DFT results

r2SCAN ΔSCF on HSE06 geometries predicts that an O atom (bonded to 1 Si at 1.60 Å and 1 Hf at 2.00 Å with an angle of 129°; 8.1 Å from the defect's centre; 0.9 Å into the amorphous SiO2 from the other interface) at interstitial H (charge -1; 4.7 Å into the amorphous SiO2 from the interface) in a stack of (001)-oriented monoclinic HfO₂ on amorphous SiO₂ (remark: atoms' shifts narrowly missed their lab check; one small model of the interface; includes this model's interface dipole) has an O 1s BE shift vs. the mean BE inside defect-free m-HfO₂ of -0.08 eV.
PBEsol ΔSCF on r2SCAN geometries predicts that an indium–hydrogen defect pair (In_Ga–Hᵢ) in β-gallium oxide (charge +1, on the Ga site with 6 O at 1.94 to 2.07 Å, atom: O with 1 H at 1.00 Å, 2 Ga at 1.93 to 2.12 Å and 1 In at 2.26 Å, 1.0 Å from the defect) (remark: such values missed their lab check) has an O 1s XPS chemical shift vs. the equivalent site in the defect-free crystal of 2.19 eV and an O 1s binding energy minus its site-averaged value in the defect-free lattice of 1.97 eV.
PBEsol ΔSCF on HSE06 geometries gives an O atom (bonded to 2 Ga at 1.83 Å with an angle of 139°; 2.9 Å from the defect's centre; 3.0 Å into the amorphous InGaZnO4 from the interface) at an O vacancy with 2 N in place of 2 O beside it (charge 0; 1.0 Å into the amorphous InGaZnO4 from the interface) in a stack of amorphous SiO₂/amorphous InGaZnO₄ heterostructure (remark: atoms' shifts narrowly missed their lab check; one small model of the interface; includes a wider rearrangement of the stack) a ΔE_B(O 1s) relative to the same atom in the defect-free system of -0.44 eV, an O 1s initial-state shift referenced to the same atom without the defect of -0.43 eV and a contribution of final-state screening to the oxygen 1s XPS shift compared with the same atom without the defect of -0.01 eV.
RPBE ΔSCF on r2SCAN+rVV10 geometries gives an O atom (in C3NiO3; bonded to C; O-C 1.16 Å; one of 2 alike) of the adsorbed product of the step Ni(CO)4 → Ni(CO)3* + CO* on bare Pt(111) (coverage 0.94 per nm²) (remark: not checked against measurements; the program warned about the relaxation's electronic state; the product may have lower forms) an O 1s binding energy shift relative to O bonded to C in gas-phase Ni(CO)₄ (work function of the adsorbate-free surface added) of -3.15 eV.
HSE06 ΔSCF on r2SCAN geometries predicts that an indium–zirconium defect pair (In_Hf–Zr_Hf) in monoclinic hafnium oxide (charge -1, atom: O with 1 Zr at 2.01 Å, 1 Hf at 2.09 Å and 1 In at 2.12 Å, 2.0 Å from the defect) (remark: such values missed their lab check) has an O 1s XPS chemical shift vs. the equivalent site in the defect-free crystal of -0.51 eV and an O 1s binding energy minus its site-averaged value in the defect-free lattice of -0.77 eV.
r2SCAN ΔSCF on r2SCAN+rVV10 geometries predicts that an O atom (bonded to C, and to Si of the surface) of intact adsorbed HCHO on bare NiSi(010), in the setting Pnma, whose b is the shortest axis (coverage 0.89 per nm²) (remark: not checked against measurements; the thin slab distorts; the surface is metastable, as it has a lower form) has an O 1s binding energy shift relative to O bonded to C in gas-phase HCHO (work function of the adsorbate-free surface added) of -3.67 eV, an O 1s BE shift, initial-state part (adsorbate-free surface WF added, reference: O bonded to C in gas-phase HCHO) of 0.13 eV and an O 1s BE shift due to final-state effects, referenced to O bound to C in HCHO vapor (WF of the adsorbate-free surface added to the BE) of -3.80 eV.
r2SCAN ΔSCF predicts that a lanthanum–vacancy defect pair (La_Zr–V_O) in monoclinic zirconia (space group P2₁/c) (charge +1, on the O site with 3 Zr at 2.05 to 2.16 Å, atom: O with 4 Zr at 2.12 to 2.41 Å, 2.2 Å from the defect) (remark: such values missed their lab check) has an O 1s XPS chemical shift vs. the equivalent site in the defect-free crystal of 0.66 eV, an O 1s binding energy minus its site-averaged value in the defect-free lattice of 0.88 eV, an O 1s BE shift due to initial-state effects, relative to the same lattice site in the pristine bulk of 0.71 eV and a core-hole screening component of the oxygen 1s XPS chemical shift vs. the same crystallographic site in the defect-free crystal of -0.05 eV.
LAK ΔSCF on r2SCAN geometries gives an O atom (neighbours Ga at 1.88 Å (which has 4 O), Zn at 1.99 Å (4 O), Zn at 2.00 Å (4 O), Zn at 2.08 Å (5 O)) in amorphous oxide of Ga and Zn in the atomic ratio 1:5 (defect-free, quenched sample 5) (remark: not checked against measurements; a learned potential made the glass) an O 1s core-level binding energy shift relative to the O average in the defect-free film of 0.35 eV.
r2SCAN ΔSCF on HSE06 geometries gives an O atom (bonded to 2 Si at 1.63 Å with an angle of 144°; 3.1 Å from the defect's centre; 1.0 Å into the Si from the interface) at a Si dangling bond (backed by three Si, a model of the Pb1 centre) with B in place of the Si (charge -1; spin moment 1 μB; 1.0 Å into the Si from the interface) in a stack of SiO₂ on (001)-oriented Si (remark: atoms' shifts narrowly missed their lab check; one small model of the interface; the mean of any spin-split line; includes this model's interface dipole) a ΔBE(O 1s) vs. the interior mean of defect-free amorphous SiO₂ of -2.26 eV.
HSE06 ΔSCF on r2SCAN geometries predicts that an O atom (neighbours Ga at 1.75 Å (which has 3 O), Zn at 1.89 Å (4 O), Zn at 1.91 Å (4 O); 3.47 Å from the defect) at an O vacancy (charge +2; the missing O was bonded to 2 Ga and 1 Zn; nearest metals Zn at 2.0 Å, Ga at 2.2 Å, Ga at 2.9 Å, Zn at 3.3 Å and Ga at 3.5 Å) in amorphous oxide of Ga and Zn in the atomic ratio 1:1 (remark: not checked against measurements; a learned potential made the glass; without the cell's charged background, about 0.2 eV higher per unit of positive charge) has an O 1s core-level binding energy shift relative to the O average in the defect-free film of 0.95 eV.
PBEsol ΔSCF on HSE06 geometries gives an O atom (bonded to 2 Si at 1.62 Å with an angle of 138°; 3.3 Å from the defect's centre; 0.3 Å into the amorphous HfO2 from the SiO2/HfO2 interface nearest the channel's lower face) at interstitial H (charge +1; 1.2 Å into the amorphous HfO2 from the SiO2/HfO2 interface nearest the channel's lower face) in a stack of HfO₂/SiO₂ gate stack on Si(110) (remark: atoms' shifts narrowly missed their lab check; one small model of the interface; includes this model's interface dipole) an O 1s core-level shift (CLS) referenced to the mean binding energy within the a-SiO₂ on the channel's upper side in the absence of the defect of 0.28 eV, an initial-state ΔE_B of O 1s relative to the mean line in amorphous SiO₂ on the channel's upper surface without the defect of 0.21 eV and a final-state contribution to the O 1s core-level shift, referenced to the mean line in the defect-free amorphous SiO₂ on the channel's upper face of 0.07 eV.
r2SCAN ΔSCF gives an O atom (neighbours Zn at 1.98 Å (which has 5 O), Zn at 2.02 Å (4 O), In at 2.11 Å (6 O), In at 2.40 Å (6 O)) in amorphous oxide of In and Zn in the atomic ratio 5:1 (defect-free, quenched sample 7) (remark: not checked against measurements; a learned potential made the glass) an O 1s core-level binding energy shift relative to the O average in the defect-free film of -0.16 eV.
PBEsol ΔSCF on r2SCAN geometries predicts that rhenium incorporated on the titanium sublattice (Re_Ti) in rutile titanium dioxide (space group P4₂/mnm) (charge +3, atom: O with 1 Re at 1.86 Å and 2 Ti at 2.10 to 2.12 Å, 1.9 Å from the defect) (remark: such values missed their lab check) has an O 1s binding energy shift with respect to the pristine bulk of 0.61 eV.
HSE06 ΔSCF on r2SCAN geometries gives an O atom (neighbours In at 2.10 Å (which has 5 O), In at 2.14 Å (5 O), In at 2.18 Å (5 O); 2.86 Å from the defect) at an O vacancy (charge +2; the missing O was bonded to 4 In; nearest metals In at 2.2 Å, In at 2.4 Å, In at 2.7 Å, In at 2.7 Å and In at 3.3 Å) in amorphous oxide of In and Ga in the atomic ratio 3:1 (remark: not checked against measurements; a learned potential made the glass; includes a lasting rearrangement of the glass; without the cell's charged background, about 0.2 eV higher per unit of positive charge) an O 1s core-level binding energy shift relative to the O average in the defect-free film of -0.55 eV.
r2SCAN ΔSCF on r2SCAN+rVV10 geometries gives an O atom (bonded to C, and to Si of the surface; O-C 1.33 Å, O-surface Si 1.71 Å; one of 2 alike) of intact adsorbed dicobalt hexacarbonyl tert-butylacetylene on bare β-Si₃N₄ (0001) surface (coverage 0.67 per nm²) (remark: not checked against measurements; the surface is metastable, as it has a lower form; partly dissociated, with a bond stretched by over 18%; at best metastable, as a reacted form is lower; a bond of the surface opens; less sure, as electrons probably drifted into a level that the hole pulls down) a core-level O 1s binding-energy shift (relative to O bonded to C in gaseous CCTBA) of -1.93 eV and a final-state (screening) part of the O 1s shift (relative to O bonded to C in gaseous CCTBA) of -1.16 eV.
LAK ΔSCF on r2SCAN geometries gives an O atom (bonded to 2 Hf at 2.01 to 2.02 Å and 1 Ti at 2.13 Å; 2.9 Å from the defect's centre; 2.1 Å into the monoclinic HfO2(001) from the electrode's outer plane) at interstitial C (0.5 Å outside the electrode's outer plane) in a stack of monoclinic HfO₂(001) sandwiched between Ti₃AlC(001) electrodes (remark: atoms' shifts narrowly missed their lab check; one small model of the interface; the stack's own moments are left out; the shift's zero is unsure by a few tenths of an eV) an O 1s CLS vs. the average BE 3–5.5 Å from the metal in defect-free m-HfO₂(001) of -0.99 eV.
r2SCAN ΔSCF on HSE06 geometries predicts that an O atom (bonded to 2 Si at 1.60 to 1.64 Å with an angle of 157°; 2.2 Å from the defect's centre; 3.1 Å into the amorphous SiO2 from the interface at the Ga face (0001) of GaN) at an O vacancy (charge 0; 2.5 Å into the amorphous SiO2 from the interface at the Ga face (0001) of GaN) in a stack of SiO₂/GaN (polar faces) (remark: atoms' shifts narrowly missed their lab check; one small model of the interface) has a ΔE_B(O 1s) relative to the same atom in the defect-free system of -0.15 eV.
LAK ΔSCF on r2SCAN geometries gives an O atom (neighbours Ga at 1.90 Å (which has 4 O), Ga at 1.90 Å (3 O), Ga at 1.97 Å (5 O); 2.42 Å from the defect) at an O vacancy holding one H (charge -1; as H on metal; the missing O was bonded to 3 Ga; nearest metals Ga at 1.7 Å, Ga at 1.8 Å, Ga at 2.2 Å, In at 3.2 Å and Ga at 3.4 Å) in amorphous oxide of In and Ga in the atomic ratio 1:5 (remark: not checked against measurements; a learned potential made the glass; metals trap two of the electrons, and in HSE06 such forms are almost never as stable as charge +1; without the cell's charged background, about 0.2 eV higher per unit of positive charge) an O 1s core-level binding energy shift relative to the O average in the defect-free film of 0.46 eV.
LAK ΔSCF on r2SCAN geometries predicts that an O atom (neighbours Ga at 1.82 Å (which has 4 O), Zn at 1.98 Å (4 O), Zn at 1.99 Å (4 O); 2.93 Å from the defect) at an O vacancy with one H 3.8 Å away (charge -1; as H on metal; the missing O was bonded to 1 In, 1 Ga and 2 Zn; the metals nearest to the vacant site are Zn at 1.6 Å, In at 1.6 Å, Zn at 2.1 Å, Zn at 2.4 Å and Ga at 2.9 Å) in In-Ga-Zn oxide (amorphous, 1:1:4 metal atomic ratio) (remark: not checked against measurements; a learned potential made the glass; it may ionize in a larger cell; metals trap two of the electrons, and in HSE06 such forms are almost never as stable as charge +1; without the cell's charged background, about 0.2 eV higher per unit of positive charge) has an O 1s core-level binding energy shift relative to the O average in the defect-free film of 0.21 eV.
HSE06 ΔSCF predicts that an O atom (bonded to 1 Si at 1.69 Å and 2 Al at 1.87 to 1.88 Å; 2.8 Å from the defect's centre; 0.1 Å into the amorphous SiO2 from the interface) at an O vacancy with added 2 H (charge +2; 1.8 Å into the amorphous Al2O3 from the interface) in a stack of amorphous Al₂O₃/amorphous SiO₂ heterostructure (remark: atoms' shifts narrowly missed their lab check; one small model of the interface; includes a wider rearrangement of the stack; includes this model's interface dipole) has a ΔBE(O 1s) vs. the interior mean of defect-free amorphous Al₂O₃ of 2.03 eV.
PBEsol ΔSCF on HSE06 geometries predicts that an O atom (bonded to 1 Al at 1.77 Å and 3 Zr at 2.00 to 2.72 Å; 2.2 Å from the defect's centre; 0.3 Å into the amorphous ZrO2 from the interface) at an O vacancy (charge 0; 0.5 Å into the amorphous Al2O3 from the interface) in a stack of amorphous ZrO₂/amorphous Al₂O₃ heterostructure (remark: atoms' shifts narrowly missed their lab check; one small model of the interface) has a ΔE_B(O 1s) relative to the same atom in the defect-free system of 0.19 eV, an O 1s initial-state shift referenced to the same atom without the defect of 0.21 eV and a contribution of final-state screening to the oxygen 1s XPS shift compared with the same atom without the defect of -0.02 eV.
HSE06 ΔSCF gives an O atom (bonded to 3 Al at 1.79 to 1.89 Å; 2.8 Å from the defect's centre; 2.6 Å into the amorphous Al2O3 from the interface) at an O vacancy (charge 0; 0.8 Å into the amorphous Al2O3 from the interface) in a stack of cation-terminated In₀.₅Ga₀.₅As(001)/Al₂O₃ heterostructure (remark: atoms' shifts narrowly missed their lab check; one small model of the interface; the alloy is an ordered stand-in; atoms move off their sites) a ΔBE(O 1s) vs. the interior mean of defect-free amorphous Al₂O₃ of 0.18 eV.
r2SCAN ΔSCF predicts that an O atom (neighbours Ga at 1.91 Å (which has 4 O), Zn at 2.02 Å (4 O), In at 2.16 Å (6 O), In at 2.37 Å (6 O)) in In-Ga-Zn oxide (amorphous, 3:2:1 metal atomic ratio) (defect-free, quenched sample 7) (remark: not checked against measurements; a learned potential made the glass) has an O 1s core-level binding energy shift relative to the O average in the defect-free film of 0.47 eV.
r2SCAN ΔSCF gives an O atom (neighbours In at 2.00 Å (which has 5 O), In at 2.08 Å (6 O), In at 2.11 Å (5 O)) in amorphous In2O3 (defect-free, quenched sample 7) (remark: not checked against measurements; a learned potential made the glass) an O 1s core-level binding energy shift relative to the O average in the defect-free film of -0.54 eV.
HSE06 ΔSCF on r2SCAN geometries gives an O atom (neighbours Ga at 1.85 Å (which has 4 O), Ga at 1.90 Å (4 O), Zn at 1.92 Å (4 O); 2.28 Å from the defect) at an O vacancy (charge 0; the missing O was bonded to 1 In, 1 Ga and 2 Zn; nearest metals In at 1.5 Å, Zn at 1.8 Å, Ga at 2.0 Å, Zn at 2.5 Å and Ga at 3.6 Å) in In-Ga-Zn oxide (amorphous, 1:3:2 metal atomic ratio) (remark: not checked against measurements; a learned potential made the glass) an O 1s core-level binding energy shift relative to the O average in the defect-free film of 0.12 eV.
r2SCAN ΔSCF predicts that an added O atom (bonded to 1 Pt at 2.00 Å and 2 Hf at 2.06 to 2.07 Å; 1.9 Å into the monoclinic HfO2(010) from the electrode's outer plane) at interstitial O (1.9 Å into the monoclinic HfO2(010) from the electrode's outer plane) in a stack of m-HfO₂(010) clad between Pt(111) electrode layers (remark: atoms' shifts narrowly missed their lab check; one small model of the interface; the shift's zero is unsure by a few tenths of an eV) has an O 1s CLS vs. the average BE 3–5.5 Å from the metal in defect-free m-HfO₂(010) of -0.83 eV.
HSE06 ΔSCF on r2SCAN geometries predicts that an O atom (of a hydroxyl; neighbours Ga at 1.89 Å (which has 4 O), Zn at 2.15 Å (4 O), Zn at 2.15 Å (5 O); H at 0.977 Å; 0.98 Å from the defect) at interstitial H (charge +1; as a hydroxyl; nearest metals Ga at 2.3 Å, Zn at 2.6 Å, Zn at 2.6 Å, Ga at 3.1 Å and Zn at 3.1 Å) in amorphous oxide of Ga and Zn in the atomic ratio 2:1 (remark: a learned potential made the glass; without the cell's charged background, about 0.2 eV higher per unit of positive charge) has an O 1s core-level binding energy shift relative to the O average in the defect-free film of 1.83 eV.
r2SCAN ΔSCF predicts that the O atom (of those within 4 Å) whose 1s level changes most at an O vacancy holding one H (charge -1; with two electrons trapped on metals) in amorphous In-Zn oxide (In:Zn = 1:5) (remark: not checked against measurements; a learned potential made the glass; without the cell's charged background, about 0.2 eV higher per unit of positive charge; most sites may ionize in a larger cell; some sites include a lasting rearrangement of the glass; most sites are probably less stable than at charge +1) has a mean O 1s core-level binding-energy shift over 19 sites (relative to the O mean in the defect-free film) of -0.39 eV, a XPS binding-energy shift of O 1s from the oxygen average in the defect-free film (lowest value among 19 sites) of -0.79 eV, an O 1s binding energy minus its mean over O atoms in the defect-free film, highest of 19 sites of 0.20 eV, an average O 1s BE shift for the 4 sites with 2 In and 2 Zn nearest neighbors (vs. the O mean in the defect-free film) of -0.53 eV, an average O 1s BE shift for the 7 sites with 1 In and 3 Zn nearest neighbors (vs. the O mean in the defect-free film) of -0.33 eV and a ΔE_B(O 1s) relative to the O average in the defect-free film (mean of the 6 sites coordinated to 4 Zn) of -0.29 eV.
r2SCAN ΔSCF on HSE06 geometries predicts that an O atom (bonded to 3 Al at 1.73 to 1.95 Å; 3.0 Å from the defect's centre; 3.1 Å into the amorphous Al2O3 from the interface) at an O vacancy with added Cl (charge +1; 2.1 Å into the amorphous Al2O3 from the interface) in a stack of amorphous Al2O3 on amorphous InGaZnO4 (remark: atoms' shifts narrowly missed their lab check; one small model of the interface; includes a wider rearrangement of the stack) has a ΔBE(O 1s) vs. the interior mean of defect-free amorphous Al₂O₃ of 0.55 eV.
HSE06 ΔSCF on r2SCAN geometries gives the O atom (of those within 4 Å) whose 1s level changes most at an O vacancy holding two H (charge 0) in amorphous oxide of In and Zn in the atomic ratio 1:2 (remark: not checked against measurements; a learned potential made the glass; some sites include a lasting rearrangement of the glass) a mean O 1s core-level binding-energy shift over 8 sites (relative to the O mean in the defect-free film) of -0.13 eV, a XPS binding-energy shift of O 1s from the oxygen average in the defect-free film (lowest value among 8 sites) of -0.67 eV, an O 1s binding energy minus its mean over O atoms in the defect-free film, highest of 8 sites of 0.64 eV, an intersite spread in the chemical shift of the O 1s photoelectron binding energy (1σ, 8 sites) of 0.46 eV, an average O 1s BE shift for the 3 sites with 2 In and 1 Zn nearest neighbors (vs. the O mean in the defect-free film) of -0.13 eV and an average O 1s BE shift for the 3 sites with 2 In and 2 Zn nearest neighbors (vs. the O mean in the defect-free film) of -0.04 eV.
r2SCAN ΔSCF gives an O atom (neighbours In at 2.10 Å (which has 5 O), In at 2.12 Å (6 O), In at 2.13 Å (5 O), In at 2.56 Å (6 O); 2.59 Å from the defect) at interstitial H (charge -1; as H on metal; nearest metals Ga at 1.5 Å, In at 2.5 Å, Ga at 2.6 Å, Ga at 3.1 Å and In at 3.4 Å) in amorphous oxide of In and Ga in the atomic ratio 2:1 (remark: not checked against measurements; a learned potential made the glass; usually not the lowest form at this charge; includes a lasting rearrangement of the glass; without the cell's charged background, about 0.2 eV higher per unit of positive charge) an O 1s core-level binding energy shift relative to the O average in the defect-free film of -0.39 eV.
LAK ΔSCF on r2SCAN geometries predicts that an O atom (neighbours Zn at 1.95 Å (which has 4 O), Zn at 2.14 Å (5 O), In at 2.24 Å (5 O), In at 2.27 Å (6 O)) in amorphous oxide of In and Zn in the atomic ratio 1:3 (defect-free, quenched sample 6) (remark: not checked against measurements; a learned potential made the glass) has an O 1s core-level binding energy shift relative to the O average in the defect-free film of -0.01 eV.